DFT results

Q: What does DD-r2SCAN give for a defect pair of a Cd-on-In substitution and a P antisite on the In site in ZB InP (lowest-energy configuration for each charge state)?
A: The relaxation volume (charge -1, Fermi level at the valence band top) is -12.2 Å³, the relaxation volume (charge -1, Fermi level at the conduction band bottom) is -26.2 Å³, the slope of the formation energy with tensile biaxial strain in the (001) plane (charge -1, Fermi level at the valence band top, minimum over orientations) is 44 meV/%, the slope of the formation energy with tensile biaxial strain in the (001) plane (charge -1, Fermi level at the valence band top, maximum over orientations) is 52 meV/%, the slope of the formation energy with tensile strain under uniaxial stress along [110] (charge -1, Fermi level at the valence band top, minimum over orientations) is -10 meV/% and the slope of the formation energy with tensile strain under uniaxial stress along [110] (charge -1, Fermi level at the valence band top, maximum over orientations) is 59 meV/%.

Q: What does HSE06 hybrid DFT give for a Se monovacancy in cubic ZnSe (lowest-energy configuration for each charge state) (remark: not checked against measurements)?
A: The relaxation volume (charge 0) is -23.4 Å³, the slope of the formation energy with tensile biaxial strain in the (001) plane (charge 0) is 77 meV/%, the slope of the formation energy with tensile strain under uniaxial stress along [110] (charge 0, minimum over orientations) is 13 meV/% and the slope of the formation energy with tensile strain under uniaxial stress along [110] (charge 0, maximum over orientations) is 64 meV/%.